DFT results

corundum-type divanadium trioxide in R-3c was studied in PBEsol+U, where its density of states within about 0.2 eV of the Fermi energy equals 0.076 states/eV per atom, its electron spin polarization in an energy window around EF equals 100 % and its largest atomic spin magnetic moment equals 1.927 μ_B. When it is measured, the ordered moment is 1.2 μB (for V).

Within rMS-RPBEl, Ag2CuS4Sb in I-42m is found to have a density of states within about 0.2 eV of the Fermi energy of 0.060 states/eV per atom.

Within vdW-DF-C09, AuCaSnZn2 in I4mm (remark: doubtful: it relaxed to a cell whose proportions differ from the given one's by over 8%) is found to have a density of states within about 0.2 eV of the Fermi energy of 0.428 states/eV per atom.

Al5Ni in C2/m was studied in HSE12s, where its density of states within about 0.2 eV of the Fermi energy equals 0.319 states/eV per atom.

Within r2SCAN, AgF6Sn in P-1 ((001) in-plane biaxial strain of +1.5%) is found to have a density of states within about 0.2 eV of the Fermi energy of 0.608 states/eV per atom, an energy difference ΔE with respect to the unstrained lattice of 0.379 meV/atom and a mean biaxial stress (tension positive) of 0.281 GPa.

aluminium diboride (AlB2) in P6/mmm (uniaxial [11-20] strain of +1.2%) was studied in SG4, where its density of states within about 0.2 eV of the Fermi energy equals 0.123 states/eV per atom, its energy difference ΔE with respect to the unstrained lattice equals 2.081 meV/atom and its σ (uniaxial, tension positive) equals 6.634 GPa.

TaCuAl in P4/nmm was studied in r²SCAN+SOC, where its density of states within about 0.2 eV of the Fermi energy equals 0.496 states/eV per atom.

gallium monophosphide (GaP) in P63/mmc was studied in rSCAN, where its density of states within about 0.2 eV of the Fermi energy equals 0.336 states/eV per atom, its Fermi-surface average of vF equals 6.964 10⁵ m/s and its relative energy vs. the sphalerite-type polymorph equals 509.5 meV/atom.

Ti3S2Se4 in P3m1 (+1% biaxial strain in the (0001) plane, other dimensions held) was studied in BEEF-vdW, where its density of states within about 0.2 eV of the Fermi energy equals 0.279 states/eV per atom, its energy difference ΔE with respect to the unstrained lattice equals 1.334 meV/atom and its mean biaxial stress (tension positive) equals 1.154 GPa.

Within r2SCAN, ScTiY in I4mm (with the lattice vectors of YScZr) is found to have a density of states within about 0.2 eV of the Fermi energy of 1.767 states/eV per atom, a Fermi-surface average of vF of 1.867 10⁵ m/s, an orientationally averaged unscreened plasma frequency of 2.689 eV, a Drude ħω_p (ab-plane component) of 3.100 eV, a Drude plasma energy ħω_p along the c axis of 1.571 eV and a product of resistivity and electron mean free path, averaged over directions of 15.19 10⁻¹⁶ Ω m².

Ge4HfTi in Amm2 was studied in HSE06, where its density of states within about 0.2 eV of the Fermi energy equals 0.245 states/eV per atom, its modulus of rigidity (Hill average) equals 81.30 GPa, its E_Hill equals 199.3 GPa, its Hill-averaged Poisson ratio equals 0.226, its longitudinal sound velocity vl (polycrystalline) equals 5.199 km/s and its transverse wave speed cT in a polycrystalline solid equals 3.095 km/s.

Within LDA, Cu3Ta in P4/mmm is found to have a density of states within about 0.2 eV of the Fermi energy of 0.663 states/eV per atom and a Fermi-surface average of vF of 4.768 10⁵ m/s.

MgTiCu4In2 in P4/mmm was studied in r2SCAN, where its density of states within about 0.2 eV of the Fermi energy equals 0.320 states/eV per atom.

Cu2ZrP2 in P-3m1 (+1.5% uniaxial strain along [0001]) was studied in vdW-DF3-opt1, where its density of states within about 0.2 eV of the Fermi energy equals 0.158 states/eV per atom.

4H-metallic silver (uniaxial [11-20] strain of -2.4%) was studied in HSE06, where its density of states within about 0.2 eV of the Fermi energy equals 0.239 states/eV per atom, its Fermi-surface average of vF equals 14.86 10⁵ m/s and its σ (uniaxial, tension positive) equals -2.412 GPa.

Within LDA, C4CaY in Cmmm (uniaxial [001] strain of +1%) is found to have a density of states within about 0.2 eV of the Fermi energy of 0.161 states/eV per atom.

AgBa2CaSr in P4/mmm was studied in vdW-DF-cx, where its density of states within about 0.2 eV of the Fermi energy equals 0.737 states/eV per atom.

Hg3La2Sr in P4/mmm (under +4.5% shear between [100] and [001]) was studied in HSE06, where its density of states within about 0.2 eV of the Fermi energy equals 0.762 states/eV per atom, its energy difference ΔE with respect to the unstrained lattice equals 4.088 meV/atom and its shear stress equals 1.015 GPa.

Within LDA, AlY2Zn in Amm2 is found to have a density of states within about 0.2 eV of the Fermi energy of 1.125 states/eV per atom and a Fermi-surface average of vF of 2.380 10⁵ m/s.

BaCuGaPd in R3m was studied in r²SCAN+SOC, where its density of states within about 0.2 eV of the Fermi energy equals 0.585 states/eV per atom and its Fermi-surface average of vF equals 5.260 10⁵ m/s.

Within HSE06, FeMnRu4Zr2 in I4/mmm is found to have a density of states within about 0.2 eV of the Fermi energy of 0.405 states/eV per atom, an electron spin polarization in an energy window around EF of 50.75 % and a largest atomic spin magnetic moment of 4.104 μ_B.

Within r²SCAN+rVV10, Ge2Sc2Se5 in R3m is found to have a density of states within about 0.2 eV of the Fermi energy of 0.179 states/eV per atom, a modulus of rigidity (Hill average) of 20.30 GPa, an E_Hill of 50.33 GPa, an elastic stiffness c11 of 94.32 GPa, an elastic stiffness c12 of 26.99 GPa and an elastic stiffness c13 of 14.95 GPa.

C2RhY in Amm2 (uniaxial [010] strain of -2%) was studied in LDA+SOC, where its density of states within about 0.2 eV of the Fermi energy equals 0.202 states/eV per atom.

Within HISS, AuBaGaSn2 in I4mm is found to have a density of states within about 0.2 eV of the Fermi energy of 0.241 states/eV per atom.

Pd3Zn in P-6m2 was studied in r2SCAN, where its density of states within about 0.2 eV of the Fermi energy equals 0.783 states/eV per atom, its Fermi-surface average of vF equals 4.018 10⁵ m/s, its orientationally averaged unscreened plasma frequency equals 6.018 eV, its Drude ħω_p (ab-plane component) equals 6.326 eV, its Drude plasma energy ħω_p along the c axis equals 5.349 eV and its product of resistivity and electron mean free path, averaged over directions equals 9.367 10⁻¹⁶ Ω m².

Within r²SCAN+SOC, Cu2Hf in P6/mmm ((0001) in-plane biaxial strain of +1.5%) is found to have a density of states within about 0.2 eV of the Fermi energy of 0.469 states/eV per atom, a Fermi-surface average of vF of 4.567 10⁵ m/s and a mean biaxial stress (tension positive) of 3.796 GPa.

Heusler GaNi2Ti was studied in r2SCAN, where its density of states within about 0.2 eV of the Fermi energy equals 0.795 states/eV per atom and its Fermi-surface average of vF equals 2.904 10⁵ m/s.

Ag2HfZr3 in P4mm was studied in HSE06, where its density of states within about 0.2 eV of the Fermi energy equals 0.372 states/eV per atom.

GeNiZr in P-62m was studied in HSE06, where its density of states within about 0.2 eV of the Fermi energy equals 0.277 states/eV per atom.

GePd4Si3 in Pm was studied in r2SCAN, where its density of states within about 0.2 eV of the Fermi energy equals 0.231 states/eV per atom.

CoFeLaP2 in I-4m2 was studied in PBEsol, where its density of states within about 0.2 eV of the Fermi energy equals 0.505 states/eV per atom, its modulus of rigidity (Hill average) equals 83.79 GPa, its E_Hill equals 209.3 GPa, its elastic stiffness c11 equals 289.7 GPa, its elastic stiffness c12 equals 89.46 GPa and its elastic stiffness c13 equals 96.71 GPa.

Within r²SCAN+SOC, SrAuIn2Ge in I4mm is found to have a density of states within about 0.2 eV of the Fermi energy of 0.235 states/eV per atom.